Within SevenNet-0 (machine-learned potential), Mg6SnAl (space group P4/mmm) (ε_biax = +1.5% in the (100) plane) is found to have a total energy per atom referenced to zero strain of 1.526 meV per atom and an avg. in-plane stress (+ = tension) of 0.715 GPa. Within EAM (force field), AgCu8 (space group P-31m) (uniaxial strain ∥ [1-100]: +1%, transverse dimensions constant) is found to have a total energy per atom referenced to zero strain of 0.837 meV per atom and a uniaxial stress σ (positive in tension) of 2.112 GPa. Within MACE-MPA-0 (machine-learned potential), Hg2GeTe4 (space group I-4) (-3% biaxial strain in the (100) plane, other dimensions held) is found to have a total energy per atom referenced to zero strain of 9.353 meV per atom and an avg. in-plane stress (+ = tension) of -1.544 GPa. SnCd3SeTe3 (space group Amm2) (+1.5% shear strain between [100] and [010]) was studied in r2SCAN, where its total energy per atom referenced to zero strain equals 0.252 meV per atom and its tangential stress equals 0.159 GPa. Within r2SCAN, BaBi2Al2O7 (space group R32) (uniaxial strain ∥ [0001]: -3%) is found to have a total energy per atom referenced to zero strain of 4.097 meV per atom and a uniaxial stress σ (positive in tension) of -2.263 GPa. Within PET-OMAD-S (machine-learned potential), W2B (space group I4/mcm) (shear strain of +1.8% between the [001] and [100] directions) is found to have a total energy per atom referenced to zero strain of 1.944 meV per atom and a tangential stress of 2.906 GPa. SnGe2SeTe2 (space group P-3m1) (+1% biaxial strain in the (11-20) plane) was studied in PET-MAD-S 1.6 (machine-learned potential), where its total energy per atom referenced to zero strain equals 1.541 meV per atom and its avg. in-plane stress (+ = tension) equals 0.892 GPa. Within SevenNet-0 (machine-learned potential), MgScAlTe4 (space group I-4) (uniaxial strain ∥ [110]: +1%, transverse dimensions constant) is found to have a total energy per atom referenced to zero strain of 0.415 meV per atom and a uniaxial stress σ (positive in tension) of 0.371 GPa. Within PBEsol, KInS2 (space group Pna2_1) (ε_biax = +1% in the (100) plane) is found to have a total energy per atom referenced to zero strain of 1.018 meV per atom and an avg. in-plane stress (+ = tension) of 0.617 GPa. Within PBEsol, Cr2FeGaN (space group P4/mmm) (ε_biax = +2.4% in the (001) plane) is found to have a total energy per atom referenced to zero strain of 19.42 meV per atom and an avg. in-plane stress (+ = tension) of 11.69 GPa. Within SevenNet-l3i5 (machine-learned potential), Cu2HgTiS4 (space group I-42m) (uniaxial strain ∥ [100]: +2.25%, transverse dimensions constant) is found to have a total energy per atom referenced to zero strain of 2.291 meV per atom and a uniaxial stress σ (positive in tension) of 1.575 GPa. LaY2B6 (space group R-3m) (+2% biaxial strain in the (0001) plane) was studied in PBEsol (remark: doubtful), where its total energy per atom referenced to zero strain equals 6.878 meV per atom.